Simulation summary

We ran r²SCAN+rVV10 on a full inhibitor layer of trichloro(propyl)silane (bound by Si(nPr)Cl3 + H* → SiC3H7Cl2* + HCl) on amorphous HfO2 surface with an OH density of 6.7 nm⁻² (grafting density 2.5 molecules/nm², 1.19 nm² simulation cell) (remark: this method missed its lab check on layers' densities and losses; one patch of a glass that a learned potential made) and found that its total reaction energy of the layer divided by its number of molecules is -0.78 eV and its re-adsorption reaction energy of the least strongly bound molecule is -0.56 eV.
We ran RPBE//r²SCAN+rVV10 on a full inhibitor layer of butyltrihydroxysilane (bound by Si(nBu)(OH)3 → SiC4H11O3* + ½ H2) on bare (110) face of tungsten (grafting density 5.4 molecules/nm², 1.48 nm² simulation cell) (remark: r2SCAN+rVV10 missed its lab check on layers' densities and losses; its electronic state is in doubt) and found that its total reaction energy of the layer divided by its number of molecules is -0.20 eV and its re-adsorption reaction energy of the least strongly bound molecule is 1.26 eV.
We ran rev-vdW-DF2//r²SCAN+rVV10 on a full inhibitor layer of acetic acid (bound by AcOH → C2H3O2* + ½ H2) on bare (111) face of platinum (grafting density 7.2 molecules/nm², 1.67 nm² simulation cell) (remark: r2SCAN+rVV10 missed its lab check on layers' densities and losses) and found that its total reaction energy of the layer divided by its number of molecules is -0.26 eV and its re-adsorption reaction energy of the least strongly bound molecule is -0.08 eV.
When a full inhibitor layer of dichlorodimethylsilane (bound by SiMe2Cl2 + H* → SiC2H6Cl* + HCl) on amorphous SiO2 with 4.1 OH per nm² (1.45 nm² cell, 2.8 molecules per nm²) is calculated with r²SCAN+rVV10 (remark: this method missed its lab check on layers' densities and losses; one patch of a glass that a learned potential made; the slab has a lower form; this layer may not form), the total reaction energy of the layer divided by its number of molecules is -0.35 eV and the re-adsorption reaction energy of the least strongly bound molecule is -0.29 eV.
We ran RPBE//r²SCAN+rVV10 on a full inhibitor layer of pyridine (bound by pyridine → C5H4N* + ½ H2) on pristine TiN(100) (grafting density 4.5 molecules/nm², 1.78 nm² simulation cell) (remark: r2SCAN+rVV10 missed its lab check on layers' densities and losses; its electronic state is in doubt) and found that its total reaction energy of the layer divided by its number of molecules is 0.60 eV and its re-adsorption reaction energy of the least strongly bound molecule is 1.82 eV.
When a full inhibitor layer of trichloro(propyl)silane (bound by Si(nPr)Cl3 → SiC3H7* + 3 Cl*) on bare (110) face of molybdenum (grafting density 2.0 molecules/nm², 1.54 nm² simulation cell) is calculated with RPBE//r²SCAN+rVV10 (remark: r2SCAN+rVV10 missed its lab check on layers' densities and losses; the first product reacted further), the total reaction energy of the layer divided by its number of molecules is -2.96 eV and the re-adsorption reaction energy of the least strongly bound molecule is -1.94 eV.
We ran optB88-vdW//r²SCAN+rVV10 on a full inhibitor layer of ethanol (bound by EtOH + OH* → C2H5O* + H2O) on model native oxide of Cu: Cu2O(100), bridging OH coverage 5.6 per nm² (grafting density 5.6 molecules/nm², 1.43 nm² simulation cell) (remark: r2SCAN+rVV10 missed its lab check on layers' densities and losses) and found that its total reaction energy of the layer divided by its number of molecules is -0.24 eV and its re-adsorption reaction energy of the least strongly bound molecule is -0.25 eV.
When a full inhibitor layer of bis(dimethylamino)dimethylsilane (bound by SiMe2(NMe2)2 → SiC6H17N2* + ½ H2) on bare Cu(111) (1.48 nm² cell, 2.0 molecules per nm²) is calculated with r²SCAN+rVV10 (remark: this method missed its lab check on layers' densities and losses; the full layer is unfavourable at 200 °C and 100 Pa; this layer may not form), the total reaction energy of the layer divided by its number of molecules is -0.14 eV and the re-adsorption reaction energy of the least strongly bound molecule is 0.00 eV.
We ran rev-vdW-DF2//r²SCAN+rVV10 on a full inhibitor layer of trimethoxy(phenyl)silane (bound by SiPh(OMe)3 + H* → SiC8H11O2* + CH4O) on a-Si3N4 with 4.3 NH2/nm² and 4.3 NH/nm² (grafting density 1.7 molecules/nm², 1.16 nm² simulation cell) (remark: r2SCAN+rVV10 missed its lab check on layers' densities and losses; one patch of a glass that a learned potential made; the slab has a lower form; this layer may not form) and found that its total reaction energy of the layer divided by its number of molecules is -0.35 eV and its re-adsorption reaction energy of the least strongly bound molecule is -0.29 eV.
We ran HSE06-D3(BJ)//r²SCAN+rVV10 on a full inhibitor layer of (dimethylamino)dimethyl(octyl)silane (bound by SiMe2(nOct)(NMe2) + H* → SiC10H23* + C2H7N) on amorphous Al2O3 surface with an OH density of 7.2 nm⁻² (grafting density 2.7 molecules/nm², 1.11 nm² simulation cell) (remark: r2SCAN+rVV10 missed its lab check on layers' densities and losses; one patch of a glass that a learned potential made; the slab has a lower form) and found that its total reaction energy of the layer divided by its number of molecules is -1.47 eV and its re-adsorption reaction energy of the least strongly bound molecule is -1.33 eV.
We ran optB88-vdW//r²SCAN+rVV10 on a full inhibitor layer of butanethiol (bound by BuSH → C4H9S* + ½ H2) on bare (0001) face of ruthenium (grafting density 5.7 molecules/nm², 1.57 nm² simulation cell) (remark: r2SCAN+rVV10 missed its lab check on layers' densities and losses) and found that its total reaction energy of the layer divided by its number of molecules is -2.25 eV and its re-adsorption reaction energy of the least strongly bound molecule is -2.07 eV.
When a full inhibitor layer of 3-hexyne (bound by hexyne → C6H9* + ½ H2) on bare (0001) face of cobalt (grafting density 3.4 molecules/nm², 1.47 nm² simulation cell) is calculated with r²SCAN+rVV10 (remark: this method missed its lab check on layers' densities and losses), the total reaction energy of the layer divided by its number of molecules is -1.91 eV and the re-adsorption reaction energy of the least strongly bound molecule is -1.13 eV.
We ran HSE06-D3(BJ)//r²SCAN+rVV10 on a full inhibitor layer of (dimethylamino)trimethylsilane (bound by SiMe3(NMe2) + H* → SiC3H9* + C2H7N) on hydroxylated (0001) surface of wurtzite ZnO with 5.6 bridging OH groups per nm² (grafting density 2.8 molecules/nm², 1.44 nm² simulation cell) (remark: r2SCAN+rVV10 missed its lab check on layers' densities and losses; this layer may not form) and found that its total reaction energy of the layer divided by its number of molecules is -1.22 eV and its re-adsorption reaction energy of the least strongly bound molecule is -1.32 eV.
When a full inhibitor layer of aniline (bound by aniline + OH* → C6H6N* + H2O) on amorphous Ta2O5 with 4.7 OH per nm² (1.27 nm² cell, 3.9 molecules per nm²) is calculated with rev-vdW-DF2//r²SCAN+rVV10 (remark: r2SCAN+rVV10 missed its lab check on layers' densities and losses; one patch of a glass that a learned potential made; the full layer is unfavourable at 200 °C and 100 Pa; the slab has a lower form), the total reaction energy of the layer divided by its number of molecules is 0.15 eV and the re-adsorption reaction energy of the least strongly bound molecule is 0.34 eV.
We ran optB88-vdW//r²SCAN+rVV10 on a full inhibitor layer of (dimethylamino)trimethylsilane (bound by SiMe3(NMe2) + H* → SiC3H9* + C2H7N) on hydroxylated rutile SnO2(110), with 4.7 terminal OH and 4.7 bridging OH per nm² (grafting density 2.3 molecules/nm², 1.29 nm² simulation cell) (remark: r2SCAN+rVV10 missed its lab check on layers' densities and losses; this layer may not form) and found that its total reaction energy of the layer divided by its number of molecules is -0.93 eV and its re-adsorption reaction energy of the least strongly bound molecule is -1.04 eV.
When a full inhibitor layer of (dimethylamino)trimethylsilane (bound by SiMe3(NMe2) → SiC3H9* + C2H6N*) on bare C54-TiSi2(001) (1.57 nm² cell, 1.3 molecules per nm²) is calculated with RPBE//r²SCAN+rVV10 (remark: r2SCAN+rVV10 missed its lab check on layers' densities and losses; the slab has a lower form), the total reaction energy of the layer divided by its number of molecules is 0.35 eV and the re-adsorption reaction energy of the least strongly bound molecule is 0.41 eV.
When a full inhibitor layer of ethanol (bound by EtOH + OH* → C2H5O* + H2O) on amorphous MoO3 with 4.1 OH per nm² (a model of molybdenum's native oxide) (1.46 nm² cell, 3.4 molecules per nm²) is calculated with ωB97M-V//r²SCAN+rVV10 (remark: r2SCAN+rVV10 missed its lab check on layers' densities and losses; one patch of a glass that a learned potential made), the total reaction energy of the layer divided by its number of molecules is -0.09 eV and the re-adsorption reaction energy of the least strongly bound molecule is -0.08 eV.
When a full inhibitor layer of 3-hexyne (bound by hexyne + H* → C6H11*) on amorphous WO3 with 4.1 OH per nm² (a model of tungsten's native oxide) (1.46 nm² cell, 2.7 molecules per nm²) is calculated with HSE06-D3(BJ)//r²SCAN+rVV10 (remark: r2SCAN+rVV10 missed its lab check on layers' densities and losses; one patch of a glass that a learned potential made), the total reaction energy of the layer divided by its number of molecules is -1.72 eV and the re-adsorption reaction energy of the least strongly bound molecule is -1.37 eV.
When a full inhibitor layer of (dimethylamino)trimethylsilane (bound by SiMe3(NMe2) + H* → SiC3H9* + C2H7N) on Co native oxide surface model: wurtzite CoO(0001), 5.7 OH/nm², all bridging (grafting density 2.8 molecules/nm², 1.40 nm² simulation cell) is calculated with HSE06-D3(BJ)//r²SCAN+rVV10 (remark: r2SCAN+rVV10 missed its lab check on layers' densities and losses; this layer may not form), the total reaction energy of the layer divided by its number of molecules is -1.12 eV and the re-adsorption reaction energy of the least strongly bound molecule is -1.32 eV.
We ran HSE06-D3(BJ)//r²SCAN+rVV10 on a full inhibitor layer of (dimethylamino)trimethylsilane (bound by SiMe3(NMe2) + H* → SiC3H9* + C2H7N) on amorphous InGaZnO4 surface with an OH density of 6.9 nm⁻² (grafting density 3.4 molecules/nm², 1.16 nm² simulation cell) (remark: r2SCAN+rVV10 missed its lab check on layers' densities and losses; one patch of a glass that a learned potential made; the slab has a lower form) and found that its total reaction energy of the layer divided by its number of molecules is -0.97 eV and its re-adsorption reaction energy of the least strongly bound molecule is -0.66 eV.
We ran r²SCAN+rVV10 on a full inhibitor layer of aniline (bound by aniline + OH* → C6H6N* + H2O) on hydroxylated hexagonal La2O3(0001), with 10.0 OH per nm² (1.20 nm² cell, 3.3 molecules per nm²) (remark: this method missed its lab check on layers' densities and losses; sensitive to the site; the full layer is unfavourable at 200 °C and 100 Pa; the slab has a lower form) and found that its total reaction energy of the layer divided by its number of molecules is 0.36 eV and its re-adsorption reaction energy of the least strongly bound molecule is 0.69 eV.